First-principles data

Task: estimate the r2SCAN+rVV10 result for a free-standing (111) film of 5 cation layers cut from monoclinic (P21/c) ZrO2 (2×1 cell, bare) (remark: not checked against measurements).
Answer: specific surface energy (mean of both faces) 1.56 J/m², relative energy with the bulk monoclinic (P21/c) phase set to zero 482.1 meV per cation and abs(E_vac(top face) − E_vac(bottom face)) 0.00 eV